Computed values

KNiCl$_3$ (Pm$\bar{3}$m, No. 221) by DFT-r2SCAN (remark: not the ground state; doubtful) → formation energy -1.35 eV per atom
Hg$_5$ZnSTe$_5$ (P3m1, No. 156) by DFT-r2SCAN → formation energy -0.23 eV per atom
GeZrF$_6$ (Cmme, No. 67) by DFT-PBEsol → formation energy -3.11 eV per atom
Pd$_5$Ni$_7$ (Cmmm, No. 65) by DFT-HSE06 (remark: doubtful: the cell isn't fully relaxed) → formation energy -0.21 eV per atom
Ca2HFBr2 (P-4m2, No. 115) by PET-MAD-S 1.6 (machine-learned potential) (remark: doubtful: it relaxed to a cell whose proportions differ from the given one's by over 8%) → formation energy -2.48 eV per atom
HfTaGe (P4/nmm, No. 129) by LAK (remark: doubtful: it includes the strain energy of another functional's geometry) → formation energy -0.54 eV per atom
ZnWO$_4$ (C2/c, No. 15) by DFT (LDA) (remark: doubtful: it includes the strain energy of another functional's geometry) → formation energy -2.27 eV per atom [observed: ZnWO4 (monoclinic, P2/c): formation enthalpy = -1230.9 kJ/mol (298 K)]
HfZrTaSe$_6$ (Cm, No. 8) by rVV10 → formation energy -1.08 eV per atom
PSeO (I4/mmm, No. 139) by mBEEF → formation energy 0.04 eV per atom
V4CrIr5 (P4/mmm) by MACE-MPA-0 (machine-learned potential) → formation energy -0.43 eV per atom
Ni$_6$ZnPb (P$\bar{6}$m2, No. 187) by DFT-PBEsol → formation energy 0.02 eV per atom
VSn3Se5Te3 (P3m1) by rVV10 → formation energy -0.23 eV per atom
MnFe$_3$N$_4$ (Pc, No. 7) by DFT (LDA) (remark: doubtful: it includes the strain energy of another functional's geometry) → formation energy -0.58 eV per atom
VWAl (P3m1, No. 156) by DFT-r2SCAN → formation energy -0.19 eV per atom
Ga$_3$AlN$_3$As (Pm, No. 6) by PET-MAD-S 1.6 (machine-learned potential) → formation energy -0.54 eV per atom
HfZrTiN2 (Cm) by SOGGA → formation energy -1.67 eV per atom
Cd$_2$BiSbO$_6$ (R$\bar{3}$, No. 148) by DFT-r2SCAN → formation energy -1.43 eV per atom
Fe3Se3S (R-3m) by DFT-r2SCAN → formation energy -0.25 eV per atom
ordered Ta$_2$Al$_{0.5}$Ga$_{0.5}$ (Cmmm, No. 65) by OFR2 → formation energy -0.13 eV per atom
Mn$_3$Fe$_6$Co$_2$Ni$_4$ (P$\bar{1}$, No. 2) by DFT-r2SCAN (remark: doubtful) → formation energy 0.07 eV per atom
NaGeSb (P63mc) by PET-OMAD-S (machine-learned potential) → formation energy -0.19 eV per atom
PdNi$_3$GeSi$_3$ (R3, No. 146) by LAK (remark: doubtful: it includes the strain energy of another functional's geometry) → formation energy -0.11 eV per atom
MnCo$_3$Ni$_{12}$ (P4/mmm, No. 123) by DFT-PBEsol → formation energy -0.01 eV per atom
ZnPb$_2$S$_2$Se (C2, No. 5) by DFT-PBEsol → formation energy -0.51 eV per atom
Tl$_4$C$_2$SeS$_5$ (C2, No. 5) by vdW-DF (remark: doubtful: it includes the strain energy of another functional's geometry) → formation energy -0.30 eV per atom
ordered Hf$_{0.5}$Ti$_{0.5}$Se$_2$ (C2, No. 5) by rVV10 → formation energy -1.17 eV per atom
Ta4N3 (I4/mmm) by MS-B86bl → formation energy -0.79 eV per atom
ordered Sc$_{0.8}$Al$_{0.2}$N (I4/m, No. 87) by DFT-PBEsol → formation energy -1.87 eV per atom
AuAlSiSe$_4$ (I$\bar{4}$, No. 82) by DFT-r2SCAN → formation energy -0.55 eV per atom
Mg$_5$Y (P4/mmm, No. 123) by DFT-PBEsol → formation energy -0.04 eV per atom
LaNiBi2 (P4/nmm) by DFT (LDA) (remark: doubtful: it includes the strain energy of another functional's geometry) → formation energy -0.59 eV per atom
CrFe$_5$Ni (R3m, No. 160) by DFT-PBEsol → formation energy 0.09 eV per atom